Calculated properties

Q: What does r2SCAN+rVV10 give for the reaction C4H10N* + H* → BuNH2 at a full inhibitor layer of butylamine (bound by BuNH2 + OH* → C4H10N* + H2O; 4.2 per nm²) on amorphous HfO<sub>2</sub> with 6.7 OH/nm² (1.19 nm² cell) (remark: one patch of a glass that a learned potential made)?
A: The Bader net atomic charge of the reacting Hf at the saddle point is 2.65 e, the Bader net atomic charge of the reacting O at the saddle point is -1.32 e, the Bader net atomic charge of the reacting H at the saddle point is 0.58 e and the Bader net atomic charge of the reacting N at the saddle point is -1.28 e.